HfSiO4 (space group I41/amd), Ni dopant on a Hf site, charge 0, spin 1, about C1 symmetry, nucleus: Ni with 6 O at 2.02 to 2.21 Å, part of the defect and with the most spin; DD-PBE0 on HSE06 geometries (remark: transition-metal guests' couplings missed their lab check; much of the isotropic part may be the PAW potential's error; the orbital term is left out, and may be large); isotropic ⁶¹Ni hyperfine coupling a 73.8 MHz
near-interface V_Si at SiO2/4H-SiC(11-20), 2.3 Å into the 4H-SiC from interface 1, at a site bonded to 4 C, Fermi level at the VBM of 4H-SiC, against Si; HISS (remark: one site in one model; the defect moves or rebonds away from this site; a broken-symmetry spin state; not checked against measurements); formation energy (charge 0) 7.09 eV
gas-phase ion-pair formation e⁻ + SbH(tBu)2 → Sb(tBu)2⁺ + H⁻ + e⁻; B2GP-PLYP-D3(BJ)//ωB97X-D3(BJ) (remark: not checked against measurements); thermochemical threshold energy at 0 K 9.23 eV
amorphous In-Ga-Zn oxide (In:Ga:Zn = 3:2:1), O atom (bonded to 3 In and 1 Ga; 3.69 Å from the defect) at interstitial H (charge -1; as H on metal; nearest metals Zn at 1.8 Å, In at 1.9 Å, Ga at 2.6 Å, Ga at 3.0 Å and In at 3.0 Å); r2SCAN meta-GGA (remark: such values missed their lab check; a learned potential made the glass; usually not the lowest form at this charge); quadrupole coupling C_Q of ¹⁷O -3.74 MHz; field-gradient asymmetry η 0.80